Computed values

We ran RPBE on r2SCAN geometries on the recoil ejection of SiF from the surface of Si(111), with one H on each top Si atom, then modified (H replaced by F: 0.9 per nm²) (kick along the outward normal to the group SiF as a whole, which has 3 Si-Si bonds to the surface and whose Si lies 1.63 Å below the highest atom, 1.15 nm² cell at 0 K) (remark: the same calculation in r2SCAN missed its lab check on differences between elements' cohesive energies) and found that its unrelaxed binding energy of SiF (cost of removal as a neutral unit, all atoms fixed) is 5.39 eV.